DFT results

crystal	symmetry	system	method	remark	result
BiSbSeTe2	-	I substituting for Te (site 2 of 4) in a sheet, 1 in 8	PBE+D3(BJ)	doubtful	net μ_spin per cell 0.129 μ_B; largest local spin magnetic moment μ_spin 0.017 μ_B
Ba3P4 (010)	Fdd2	13.8 Å film	r²SCAN	-	IP 2.85 eV